First-principles data

compound  symmetry  system  functional  remark  result  observed
Hf3Ti3GeSi2  P-62m  -  hybrid DFT (HSE06)  -  elastic constant C33 206.5 GPa; elastic constant C44 123.2 GPa; Poisson's ratio (Hill average) 0.234; longitudinal speed of sound in a polycrystal 5.737 km/s; transverse speed of sound in a polycrystal 3.380 km/s; elastic Debye temperature 431.4 K  -
Ti2CoAl5  P4/mmm  at 4.5 GPa  DFT (LDA)  -  density of states within about 0.2 eV of the Fermi level 0.672 states/eV per atom  -
Pb₃RhBa  I4mm  -  hybrid DFT (HSE06)  without LO-TO splitting  top optical phonon 169 cm⁻¹  -
β-MoB  -  uniaxial strain ∥ [010]: +0.8%  DFT (r2SCAN)  -  energy relative to the unstrained cell 0.899 meV/atom; uniaxial stress, positive in tension 3.285 GPa  -
NiPt₂Pd₃Fe₂  Amm2  uniaxial strain ∥ [010]: -3%  SOGGA  doubtful  energy relative to the unstrained cell 12.10 meV/atom  -
MnRb₂CsO₄  I-42m  -  DFT (LDA)  doubtful: it includes the strain energy of another functional's geometry  energy of formation -1.9 eV per atom  -
TlAuPd₂  P4₂/mmc  -  SCAN  doubtful: it includes the strain energy of another functional's geometry  energy of formation -0.1 eV per atom  -
Bi₃Ba₆N₂  I4/mmm  uniaxial strain ∥ [110]: -2%  DFT (PBEsol)  -  density of states within about 0.4 eV of the Fermi level 1.108 states/eV per atom; energy relative to the unstrained cell 1.907 meV/atom; uniaxial stress, positive in tension -0.913 GPa  -
MnFeHfGe2  I-4m2  -  DFT (PBEsol)  doubtful  magnetocrystalline anisotropy (positive for an easy axis) -0.017 meV/atom; magnetocrystalline anisotropy per volume (positive for an easy axis) -0.191 MJ/m³  -
Nb₆Co  I4/mmm  -  DFT (PBEsol)  -  calculated band gap 0.0 eV  -
BiSbTe₂Se₂  Cm  pressurized to 1.5 GPa  hybrid DFT (HSE06)  doubtful: the cells may differ in a second way, such as a distortion that only some of them made, so their differences needn't come from the stated change  calculated band gap 0.0 eV  -
ZnCaO₂  Pmmn  -  rigid-ion Morse (force field)  without LO-TO splitting  top optical phonon 617 cm⁻¹  -
SnCdCu₄  C2/m  -  BEEF-vdW  -  calculated band gap 0.0 eV  -
monoclinic HfO₂  P2₁/c  -  LMBJ  -  mean electron mass 1.54 electron masses  -
SnCoIrMn  F-43m  +2% [110] uniaxial strain, lateral dimensions fixed  DFT (PBEsol)  -  net moment 1.3 μB per atom  -
MgZnSe2  R3m  +0.8% biaxial strain in the (10-10) plane  hybrid DFT (HSE06)  -  calculated smallest direct gap 2.604 eV; hole mass (harmonic mean over directions) 0.440 m_e; energy relative to the unstrained cell 0.914 meV/atom; mean in-plane stress, positive in tension 0.735 GPa  -
Cd₃GeO  Pm-3m  -  DFT (r2SCAN)  -  density of states within about 0.2 eV of the Fermi level 0.310 states/eV per atom  -
4H-Ag  P6₃/mmc  -  DFT (PBEsol)  -  density of states within about 0.2 eV of the Fermi level 0.271 states/eV per atom; mean Fermi velocity 13.68 10⁵ m/s  -
Zn₆CuRuSr₂  C2/m  -  r²SCAN+SOC  doubtful: it includes the strain energy of another functional's geometry  energy of formation -0.2 eV per atom  -
SnPbTe₂  Amm2  -  rVV10  -  calculated band gap 0.3 eV  -
ordered HfRhSb₀.₇₅As₀.₂₅  P-43m  -  hybrid DFT (HSE06)  -  mean electron mass 0.32 electron masses  -
Ba2Ag2ZnO2Te2  I4/mmm  -  SevenNet-0+D3(BJ) (machine-learned potential)  without LO-TO splitting  top optical phonon 334 cm⁻¹  -
In₃Te₄  R-3m  -  r²SCAN+D3(BJ)  -  lattice constant a 4.270 Å; lattice constant c 41.24 Å; density 6.538 g/cm³; mean distance to the nearest neighbour 2.933 Å; shortest distance from In to its first shell of neighbours 2.864 Å; longest distance from In to its first shell of neighbours 3.208 Å  a = 4.27, c = 40.9 Å (hR7)
PdSiSe  Pca2₁  lattice fixed to that of PdSiS  hybrid DFT (HSE06)  -  calculated smallest direct gap 1.282 eV  -
Hf4InAl  Cmmm  -  hybrid DFT (HSE06)  doubtful: it includes the strain energy of another functional's geometry  energy of formation -0.2 eV per atom  -
CSe2  Pa-3  -  DFT (LDA)  doubtful: it includes the strain energy of another functional's geometry  energy relative to the P42/mnm structure -16.36 meV/atom  -
MoTa₂S₄Te₂  P3m1  -  r²SCAN+D3(BJ)  -  energy of formation -0.9 eV per atom  -
MnSn2  I4/mcm  spins parallel  DFT (PBEsol)  -  lattice constant a 6.496 Å; lattice constant c 5.320 Å; density 8.650 g/cm³; mean distance to the nearest neighbour 2.732 Å  MnSn2 (CuAl2 type (C16), I4/mcm): a = 6.65, c = 5.43 Å
Sn₃In₃Ni₄Sb₂  R3m  -  MACE-MPA-0 (machine-learned potential)  -  elastic constant C44 36.03 GPa; Poisson's ratio (Hill average) 0.325; longitudinal speed of sound in a polycrystal 3.772 km/s; transverse speed of sound in a polycrystal 1.920 km/s; elastic Debye temperature 233.3 K  -
ordered In₀.₄Ga₀.₆P₀.₈Sb₀.₂  Cm  uniaxial strain ∥ [010]: +1.2%  GAM  -  hole mass (harmonic mean over directions) 0.187 m_e  -
Al₂NbW₃N₂  P3m1  -  DFT (r2SCAN)  -  reflectance at 589 nm 47.94 %; refractive index at 589 nm 4.309; refractive index at 193 nm 2.233; extinction coefficient at 193 nm 2.419  -
Pb₃SeTe₂  P-3m1  -  PET-OMAD-S (machine-learned potential)  -  volume 32 Å³ per atom  -